Calculated properties

Calculations on the band of the rock of CH3 bonded to N (mixed with the antisymmetric deformation of CH3 bonded to N; the highest in wavenumber of 3 such; 2 modes per cell) at the reacting site after the step O-SiMe3* + ZrCp(NMe2)3 → O-Zr(C5H5)(NMe2)2* + SiMe3(NMe2) (earlier: SiMe3(NMe2) binds at O-H and loses NMe2 as HNMe2) on SiO2(101) (α-cristobalite, 4.9 single silanols/nm²) (1.6 nm² cell) with r2SCAN+rVV10 (remark: the product may have lower forms) yield a relative contribution of the named vibration to the band of 65 %.